First-principles data

r²SCAN predicts that Ca3C3S (Cm) has a bulk modulus of 59 GPa.
r²SCAN gives In2WO6 (P212121) an E_form of -2.05 eV per atom.
r²SCAN predicts that intermetallic Li4Rh2TlIn (P-4m2) has an interband part of Im ε(ω) at a photon energy of 3 eV of 7.1 and an interband part of Im ε(ω) at a photon energy of 5 eV of 2.7.
r2SCAN+rVV10 gives the lithium indium tin bromide LiIn2SnBr5 (Cmc2_1) an average Bader volume of Li of 3.8 Å³, an average Bader volume of In of 29.5 Å³, an average Bader volume of Sn of 25.2 Å³ and an average Bader volume of Br of 37.3 Å³.